First-principles data

Crystal; Space group; Theory; Volume [Å³/atom]
orthorhombic TlLiI2; Cmcm, No. 63; SevenNet-l3i5 (machine-learned potential); 38.1